{"formula": "H_O (one H on an O site) in amorphous In-Ga-Zn oxide with In:Ga:Zn = 4:1:1", "xc": "DD-PBE0", "remark": "a learned potential made the glass; not checked against measurements; leaves out sites that trap nothing; some of its traps are shallow in r2SCAN, and may ionise in a larger cell", "standard deviation over sites of the transition level (+1/-1) [eV]": 0.29, "standard deviation over sites of the transition level (+1/-1, after any downhill hop at each charge) [eV]": 0.32}
{"formula": "monoclinic HfO2", "sg": "P21/c", "case": "Re on Hf's site, net spin 2 μB at charge -1 and 3 μB at charge -2", "xc": "DFT (r2SCAN)", "remark": "a lower electronic state was found; one charge is never the lowest (negative U); the spin is unsure; such values missed their lab check", "relaxation energy (charge -1, from the geometry of charge -2) [eV]": 2.13}
{"formula": "bare a-InGaZnO4", "case": "surface Zn atom (bonded to 3 O, and to N of the adsorbate; 1.6 Å below the adsorbate-free surface's top heavy atom) beside intact adsorbed Sn(NMe2)4, coverage = 0.86/nm2", "xc": "PBEsol ΔSCF on r²SCAN+rVV10 geometries", "remark": "its lab check passed, but had no case like this; one small patch, and a learned potential made the glass; its calibration, in a metal, may not carry over", "core-level Zn 2p3/2 binding energy (from the vacuum level of the adsorbate-free surface, calibrated to one measured line) [eV]": 1027.29}
{"formula": "alpha-quartz SiO2", "sg": "P3_221, No. 154", "case": "Cr-on-Si substitution, charge -1, spin 3/2, about C2 symmetry, nucleus: Si with 4 O at 1.58 to 1.63 Å, 3.16 Å from the atom with the most spin, mean of 2 alike", "xc": "hybrid DFT (HSE06)", "net spin on the atom (in its Voronoi cell) [electrons]": 0.007, "net s spin on the atom (in its PAW sphere) [electrons]": 0.002, "net p spin on the atom (in its PAW sphere) [electrons]": 0.003, "net d spin on the atom (in its PAW sphere) [electrons]": 0.002}
{"formula": "reaction Pt(MeCp)(CH3)3(g) + 1/3 Si3H8(g) → PtSi(s) + cyclo[C(CH2)CHCHCHCH](g) + 3/2 C2H4(g) + 10/3 H2(g)", "xc": "optB88-vdW//rev-vdW-DF2", "remark": "this method missed its lab check, putting depositions too far uphill", "electronic reaction energy [eV]": 0.08, "reaction free energy with each gas at 1 bar (200 °C) [eV]": -3.05, "reaction free energy with each gas at 1 bar (300 °C) [eV]": -3.58, "reaction free energy with each gas at 1 bar (400 °C) [eV]": -4.12}
{"formula": "a free-standing (111) film of 5 cation layers cut from polar orthorhombic (Pca21) Hf0.5Zr0.5O2", "case": "polar axis c, Hf and Zr in alternate planes, 1×2 cell, with 1 × (OH⁻ added on the positive face and H⁺ added on the negative face) per 91 Å² cell", "xc": "r²SCAN+rVV10", "remark": "not checked against measurements; sensitive to the arrangement of H; the k-mesh can miss a band edge", "ionisation energy (polarization's positive face) [eV]": 5.98, "ionisation energy (polarization's negative face) [eV]": 6.69, "electron affinity (polarization's positive face) [eV]": 2.45, "electron affinity (polarization's negative face) [eV]": 3.16, "calculated band gap (counting any surface states) [eV]": 3.5}
{"formula": "SiI3OCH3 adsorbate on NbSi2(10-12), Si-terminated", "xc": "optB88-vdW//rev-vdW-DF2", "remark": "the same calculation in rev-vdW-DF2 missed its lab check on binding energies", "harmonic free energy of adsorption at 10 Pa (200 °C) [eV]": 0.54, "harmonic free energy of adsorption at 10 Pa (300 °C) [eV]": 0.83, "harmonic free energy of adsorption at 10 Pa (400 °C) [eV]": 1.11}
{"formula": "a-Ta2O5 slab with 4.7 surface OH per nm²", "case": "reaction Ru(dmbd)(CO)3 → Ru(dmbd)(CO)2* + CO (Ru(dmbd)(CO)3 = tricarbonyl(2,3-dimethylbutadiene)ruthenium), 1.27 nm² of surface per supercell", "xc": "r²SCAN+rVV10", "remark": "one patch of a glass that a learned potential made; other bonds change too; the slab has a lower form", "Bader charge of the reacting O atom at the transition state [e]": -1.21, "Bader charge of the reacting Ru atom at the transition state [e]": 0.85, "Bader charge of the reacting C atom at the transition state [e]": 1.16}
{"formula": "C", "sg": "Fd-3m", "case": "Frank partial of vacancy type, Burgers vector 1/3⟨111⟩, line along ⟨110⟩, fault plane (111), core structure: 5/7 ring, with every atom fourfold, dipole array with cores 11 Å apart", "xc": "DFT (r2SCAN)", "remark": "not checked against measurements", "smallest bond angle (at the core) [degrees]": 93, "largest bond angle (at the core) [degrees]": 130, "lowest change in an atom's Voronoi volume from the bulk (at the core) [%]": -13.4, "highest change in an atom's Voronoi volume from the bulk (at the core) [%]": 16.4}
{"formula": "boron–selenium neutral-atom pair in isolation", "case": "lowest-energy state found, with respect to the isolated atoms", "xc": "scalar-relativistic CCSD(T)", "remark": "not checked against measurements", "interaction energy (0.1 Å apart) [eV]": 11782.0, "interaction energy (0.125 Å apart) [eV]": 8150.0, "interaction energy (0.15 Å apart) [eV]": 5880.6, "interaction energy (0.2 Å apart) [eV]": 3349.2, "interaction energy (0.25 Å apart) [eV]": 2105.1, "interaction energy (0.3 Å apart) [eV]": 1430.8}
{"formula": "amorphous indium gallium zinc oxide with an atomic ratio of In:Ga:Zn = 5:1:3", "case": "O atom (bonded to 1 In, 1 Ga and 1 Zn; 2.78 Å from the defect) at interstitial H (charge -1; as a hydroxyl; nearest metals Zn at 2.4 Å, Ga at 2.5 Å, In at 2.6 Å, In at 2.7 Å and In at 2.8 Å)", "xc": "DFT (r2SCAN)", "remark": "such values missed their lab check; a learned potential made the glass; metals trap two of the electrons, and in HSE06 such forms are almost never as stable as charge +1", "quadrupole coupling C_Q of ¹⁷O [MHz]": 4.56, "field-gradient asymmetry η": 0.68}
{"formula": "Si32P4O74 supercell representing PSG with Si/P = 8", "case": "one HF molecule, diffusion-path bottleneck for a single cell, surrounding ring of 8 Si, 1 P and 9 O, nearest atom of the undisturbed glass 2.24 Å from the centre, closest gas–glass pair H–O at 1.51 Å, evaluated at the transition state", "xc": "r²SCAN+rVV10", "remark": "the glass is a bond-switching model", "Bader charge of the molecule [e]": -0.05, "bond length in the molecule [Å]": 0.960, "largest displacement of an atom of the glass [Å]": 0.34, "strain energy of the glass [eV]": 0.25}
{"formula": "Si-terminated fluorite CoSi2(111) / about 5 Å of melt-quenched TaN / Si-terminated fluorite CoSi2(111) junction", "case": "lowest in energy of 3 small cells sampled, bottom-to-top listing, close-packed rows in parallel, both electrodes aligned", "xc": "DFT (r2SCAN)", "remark": "a learned potential made the glass; the film has reacted with the leads", "mean Bader charge of the interlayer's N atoms [e]": -1.78, "mean Bader charge of the interlayer's Ta atoms [e]": 1.78}
{"formula": "oxygen vacancy (V_O) in amorphous indium gallium zinc oxide with In:Ga:Zn = 4:2:3", "case": "average over sites", "xc": "HISS", "remark": "a learned potential made the glass; leaves out levels buried in the valence band, so may be too shallow; some of its traps are shallow in r2SCAN, and may ionise in a larger cell", "filled Kohn-Sham defect level relative to the conduction band minimum (charge 0) [eV]": -1.55}
{"formula": "single Mg atom on a freestanding h-BN sheet, one layer thick, with one N atom removed", "case": "adsorption minimum, atom coming from beneath the sheet", "xc": "r²SCAN+rVV10", "remark": "this method missed its lab check", "height above the sheet's mid-plane [Å]": -2.61}
{"formula": "decomposition of adsorbed CH2NH to adsorbed CHNH and adsorbed H on the nitrogen-terminated (10-11) face of ε-TaN", "xc": "r²SCAN+rVV10//rev-vdW-DF2", "remark": "the same calculation in rev-vdW-DF2 missed its lab check", "activation barrier from the adsorbed reactant [eV]": 0.62, "energy of the transition state relative to the gas-phase reactant [eV]": -3.04}
{"formula": "a-Al2O3 slab with 7.2 surface OH per nm²", "case": "reaction CF3COOH → C2O2F3* + H*, 1.11 nm² of surface per supercell", "xc": "ωB97M-V//r²SCAN+rVV10", "remark": "not checked against measurements; one patch of a glass that a learned potential made; the slab has a lower form", "reaction energy (from the separated reactants to the adsorbed products, with the surface annealed) [eV]": -1.77}
{"formula": "organosilicate glass (SiCOH) with one methyl group to three Si (modelled as Si30C10O55H30)", "case": "reaction Si-CH3 + NH3 → Si-NH2 + CH4 of one molecule with one Si-CH3 bond, at one 1.83 Å bond picked as typical, with the attacked Si bonded to 3 O and 1 C, and the leaving C to 3 H and 1 Si at angles of 110°, 111° and 111° to the bond", "xc": "r²SCAN on r²SCAN+rVV10 geometries", "remark": "not checked against measurements; the glass is a bond-switching model", "energy of the molecule beside the bond before it reacts (relative to the free gas and the empty glass) [eV]": -0.22}
{"formula": "dissociation of adsorbed H2 into 2 adsorbed H atoms on Rh(111) at an EtCp coverage of 2.5 nm⁻²", "case": "slab area 1.57 × 10⁻¹⁴ cm² per cell", "xc": "optB88-vdW//rev-vdW-DF2", "remark": "the same calculation in rev-vdW-DF2 missed its lab check on clean surfaces' barriers; an adsorbed state may be short-lived; it may split as it lands", "activation barrier from the adsorbed reactant [eV]": 0.13}
{"formula": "aluminum–potassium neutral-atom pair in isolation", "case": "lowest-energy state found, with respect to the isolated atoms", "xc": "scalar-relativistic Hartree-Fock", "remark": "not checked against measurements", "interaction energy (1.5 Å apart) [eV]": 13.97, "interaction energy (1.6 Å apart) [eV]": 10.31, "interaction energy (1.8 Å apart) [eV]": 5.924, "interaction energy (2 Å apart) [eV]": 3.513, "interaction energy (2.2 Å apart) [eV]": 2.056, "interaction energy (2.4 Å apart) [eV]": 1.157}
{"formula": "gaseous TiF2Cl2", "case": "name: dichlorodifluorotitanium", "xc": "ωB97M-V//ωB97X-D3(BJ)", "remark": "not checked against measurements", "adiabatic ionization energy [eV]": 11.59, "vertical electron affinity [eV]": 1.89, "adiabatic electron affinity [eV]": 2.67, "anion vertical detachment energy [eV]": 3.32}
{"formula": "Co(CH3C(O)CHC(CH2)O)* dissociating to Co* + CH3C(O)CHC(CH2)O* on CoSi(100) terminated by both Co and Si", "xc": "harmonic transition-state theory on r²SCAN+rVV10//rev-vdW-DF2", "remark": "the same calculation in rev-vdW-DF2 missed its lab check on barriers; the energy of spin polarization is rev-vdW-DF2's; may be too high, as its change with spin is borrowed; DFT didn't follow the whole path; the slab's lower magnetic state isn't used", "log10 of the forward rate constant in s⁻¹ (200 °C)": -1.8, "log10 of the forward rate constant in s⁻¹ (300 °C)": 0.9, "log10 of the forward rate constant in s⁻¹ (400 °C)": 2.7, "log10 of the backward rate constant in s⁻¹ (300 °C, per site at unit coverages)": 6.6}
{"formula": "gas-phase dissociative ionization e⁻ + RhMe → Rh + CH3⁺ + 2 e⁻", "xc": "ωB97M-V//ωB97X-D3(BJ)", "remark": "not checked against measurements; a ground state's spin is unsure; an atom's spin-orbit lowering may be too small", "thermochemical threshold energy at 0 K [eV]": 12.18}
{"formula": "gas-phase reaction SiMe3(NMe2) + NH3 → SiMe3(NH2) + HNMe2", "xc": "transition-state theory on ωB97M(2)//PBE0-D3(BJ)", "remark": "not checked against measurements; the barrier from the reactants' complex may be much higher", "log10 of the rate per molecule in s⁻¹ under 100 Pa of the co-reactant (200 °C)": -13.7, "log10 of the rate per molecule in s⁻¹ under 100 Pa of the co-reactant (300 °C)": -11.0, "log10 of the rate per molecule in s⁻¹ under 100 Pa of the co-reactant (400 °C)": -9.1}